First-principles data

Q: What does r²SCAN give for ZrTiPd₂Si₂ (zirconium titanium palladium silicide) (space group R3m) (+2.4% equibiaxial strain in (112̄0))?
A: The volume is 18.2 Å³/atom.

Q: What does r²SCAN give for SrWPO₂ (space group P4/mmm) (external pressure of 4 GPa)?
A: The volume is 15.3 Å³/atom.

Task: estimate the r²SCAN result for Hf₂CrN (hafnium chromium nitride) (space group P6₃/mmc) (remark: not the ground state).
Answer: volume 15.4 Å³/atom

Q: What does optB88-vdW give for ZrTaSTe₃ (space group P3m1) (+3% equibiaxial strain in (0001))?
A: The volume is 27.9 Å³/atom.

Task: estimate the HSE06 result for NaSrTiBiO6 (space group F-43m).
Answer: volume 12.7 Å³/atom

Q: What does LDA give for Co₄Au intermetallic (space group I4/m) (spin polarisation off)?
A: The volume is 11.0 Å³/atom.

Task: estimate the PET-OMAD-S (machine-learned potential) result for Sn₅SiGe₆ (space group P3m1).
Answer: volume 27.3 Å³/atom

Task: estimate the r2SCAN+rVV10 result for Ti5CuNi2 (space group I4/mmm).
Answer: volume 14.1 Å³/atom